Computed values

[r2SCAN] Co2NiSi6 in P-3m1, Al substituting for Co, 25% Al: electronic density of states near the Fermi level (within about 0.4 eV) = 0.223 states/eV per atom
[PBEsol] Ni2GaSb in Pmn2_1, orthorhombic, (100) surface, 3.6 Å thin film: workfunction = 4.52 eV
[PET-OMAD-S+D3(BJ) (machine-learned potential)] CuGaSTe in R3m, rhombohedral, (11-20) surface, 6.0 Å thin film: surface energy σ = 0.62 J/m²
[r2SCAN+rVV10] ZrWTi2C4 in R-3m, rhombohedral, (11-20) surface, 6.2 Å thin film: calculated band gap = 0.00 eV
[r2SCAN] In5GaSe6, neutral In vacancy (site 4 of 5) in a sheet, 36-atom cell: M_tot per cell = 1 μ_B, highest spin moment of any atom = 0.116 μ_B
[PBEsol] RuIr in P-3m1, (10-10) surface, 4.7 Å film: calculated band gap = 0.00 eV
[MACE-MPA-0 (machine-learned potential)] In6AsSb5 in P-4m2, tetragonal, As_Sb× center (site 1 of 3), pure-element reservoirs, 24-atom supercell: formation enthalpy = -0.18 eV
[PBE] CuAgIn2S4 in P-4m2, tetragonal, V_Ag× center, supercell of 32 atoms: calculated widest band gap in the vicinity of the Fermi level = 0.412 eV, calculated ε(lowest unoccupied) − ε(highest occupied) = 0.000 eV